DFT results

ZnMg4Ag (Cmmm, No. 65)
functional: MACE-MPA-0 (machine-learned potential)
remark: doubtful: the cell and its end members may not have kept one structure
ΔH_mix relative to AgZn5 (P-62m) and AgMg5 (P-62m): -42.04 meV/atom

Zn4MgAg (P-6, No. 174)
functional: rVV10
remark: doubtful: the cell and its end members may not have kept one structure
ΔH_mix relative to AgZn5 (P-62m) and AgMg5 (P-62m): -37.79 meV/atom